DFT results

According to MACE-MPA-0 (machine-learned potential), InAlGa2O6 [R3] has a θ$_{D}$^el of 571.5 K. According to PET-MAD-S 1.6 (machine-learned potential), orthorhombic Bi$_{2}$Ag$_{9}$Au [Cmmm, #65] has a θ$_{D}$^el of 157.3 K. At the PET-MAD-S 1.6 (machine-learned potential) level, Al2InF9 [P-3m1] shows a θ$_{D}$^el of 567.1 K. According to LDA, orthorhombic Nb$_{2}$TaCN$_{2}$ [Immm, #71] has a θ$_{D}$^el of 594.8 K. At the MACE-MPA-0 (machine-learned potential) level, monoclinic GeHf$_{2}$O$_{6}$ [C2, #5] shows a θ$_{D}$^el of 284.2 K. According to SevenNet-l3i5+D3(BJ) (machine-learned potential), monoclinic SnGeSi$_{2}$O$_{8}$ [Pm, #6] has a θ$_{D}$^el of 792.3 K. According to PET-OMat-S (machine-learned potential), YRe2GeC [Cmcm] has a θ$_{D}$^el of 315.2 K. According to GFN1-xTB (tight binding), SnPbSi2Ge4 [I-4] has a θ$_{D}$^el of 264.5 K. According to MACE-MPA-0 (machine-learned potential), monoclinic Sc$_{2}$GeSiO$_{7}$ [Cm, #8] has a θ$_{D}$^el of 580.3 K. At the PBE level, triclinic Cu$_{2}$AgNaBa$_{2}$O$_{4}$ [P$\bar{1}$, #2] shows a θ$_{D}$^el of 210.2 K. According to rigid-ion Morse (force field), BaSrZrTiO6 [Pmmm] has a θ$_{D}$^el of 570.6 K. According to Stillinger-Weber (force field), orthorhombic Zn$_{4}$Se$_{2}$STe [Pmm2, #25] has a θ$_{D}$^el of 305.1 K. At the PBEsol level, orthorhombic VNb$_{3}$ [Pmma, #51] shows a θ$_{D}$^el of 274.8 K. When Nb0.75V0.25 (alloy, Im-3m) is measured, the Debye temperature is 278 K (calorimetric). According to PBEsol, 3C-GeC has a θ$_{D}$^el of 727.4 K. According to PBEsol, monoclinic Mg$_{4}$S$_{3}$Te [Pm, #6] has a θ$_{D}$^el of 275.4 K. At the SevenNet-0+D3(BJ) (machine-learned potential) level, monoclinic GaIn$_{4}$As$_{2}$Sb$_{3}$ [Cm, #8] shows a θ$_{D}$^el of 166.0 K. According to PBEsol, tetragonal TaScO$_{4}$ [I$\bar{4}$m2, #119] has a θ$_{D}$^el of 427.6 K. At the SevenNet-l3i5 (machine-learned potential) level, trigonal Mn$_{4}$SrBa$_{3}$O$_{12}$ [P$\bar{3}$m1, #164] (remark: not the ground state) shows a θ$_{D}$^el of 447.0 K. At the PET-OMAD-S+D3(BJ) (machine-learned potential) level, Zn4S3O [P-43m] shows a θ$_{D}$^el of 350.7 K. According to PBEsol, orthorhombic Bi$_{2}$CdO$_{6}$ [Pmn2$_{1}$, #31] has a θ$_{D}$^el of 344.5 K. At the Stillinger-Weber (force field) level, monoclinic Zn$_{2}$Cd$_{2}$SSe$_{3}$ [Pm, #6] shows a θ$_{D}$^el of 289.8 K. According to MACE-MPA-0+D3(BJ) (machine-learned potential), orthorhombic Hf$_{2}$GeN$_{2}$O$_{3}$ [Cmc2$_{1}$, #36] has a θ$_{D}$^el of 408.1 K. At the SevenNet-0 (machine-learned potential) level, orthorhombic As$_{3}$N$_{5}$ [Imm2, #44] shows a θ$_{D}$^el of 468.0 K. At the PBEsol level, orthorhombic InScN$_{2}$ [Pmmn, #59] shows a θ$_{D}$^el of 604.7 K.